Calculated properties

- Mn3RuSe8 in R-3: PET-OMat-S (machine-learned potential) cell volume per atom 16.8 Å³/atom
- Zr3Si3N8 in Pm: GGA-PBE average electron effective mass 0.86 m0
- K2Fe3Ge5O14 in P-1: PBE+U magnetic moment per atom 0.17 μ_B/atom
- SnHfCd2O6 in R3: GGA-PBE ΔHf -1.92 eV per atom
- ordered Sn0.75Ge0.75Si1.5N4 in P1, -2.25% biaxial strain in the (010) plane, other dimensions held: r²SCAN (remark: doubtful) direction-averaged hole mass mh (harmonic mean) 1.631 m0
- ordered Zr0.5Ti0.5N in R-3m: LDA cell volume per atom 10.4 Å³/atom
- In2GaAs3 in I-4m2, +2.4% biaxial strain in the (001) plane, other dimensions held: HSEsol calculated E_gap 0.16 eV
- ordered Cd0.5Hg0.5S0.5Se0.5 in R3m, +2.4% uniaxial strain along [0001]: HSEsol calculated lowest direct bandgap 0.622 eV
- WVB4 in P-6m2: PET-OMat-S (machine-learned potential) cell volume per atom 8.8 Å³/atom
- ZrTa6C7 in R-3m, +2% uniaxial strain along [0001]: GGA-PBEsol cell volume per atom 11.3 Å³/atom
- Ti2LaNaO6 in I-42m, -1.2% biaxial strain in the (100) plane: SevenNet-l3i5+D3(BJ) (machine-learned potential) cell volume per atom 11.4 Å³/atom
- tetragonal BaTiO3 in P4mm, at 5 GPa: GGA-PBE average electron effective mass 0.61 m0; vs measured: BaTiO3 (P4mm) at ambient pressure: electron mass 6.5 m_e